DFT results

Formula & Space group & System & Theory & Remark & Result \\
\hline
FeSnF6 & R-3 & - & DFT (r2SCAN) & - & calculated min. direct gap 0.47 eV \\
Ba2RhIrN2 & I4/mmm & - & r2SCAN+rVV10 & - & bulk modulus B 94 GPa \\
CsCuFeF6 & P21 & - & r2SCAN+rVV10 & - & ΔEf -2.54 eV atom⁻¹ \\
LaCoSn & Pnma & no spin & DFT (PBE) & - & bulk modulus B 75 GPa \\
Fe5O7 & Cm & - & r2SCAN+U & the magnetic order is undecided & maximum on-site magnetic moment 3.92 Bohr magnetons; volume magnetization μ0M 0.40 T; energy by which FM order is favored over the best competing order -116 meV per magnetic atom \\
RbPdPb & F-43m & - & hybrid DFT (HSE06) & - & calculated VBM–CBM gap 0.00 eV \\
LiCuP2O6 & C2/c & - & hybrid DFT (HSE06) & - & atomic volume 12.5 Å^3/atom \\
Pb2SnF6 & Pm & - & DFT (r2SCAN) & - & calculated VBM–CBM gap 3.33 eV \\